We ran HSE on Ga in place of Si at the interface of SiO2 on Si(001), rough model (1.69×10¹⁴ per cm²) (remark: includes band bending; an idealized interface; this method failed its lab check) and found that its upward shift of the SiO2 band edges relative to silicon caused by the dopant is 0.18 eV.
We ran r²SCAN on Si(111)/SiO2 interface with interstitial Na, abrupt model (at a coverage of 0.49 × 10¹⁴ atoms cm⁻²) (remark: includes band bending; an idealized interface; this method failed its lab check) and found that its upward shift of the SiO2 band edges relative to silicon caused by the dopant is -0.93 eV.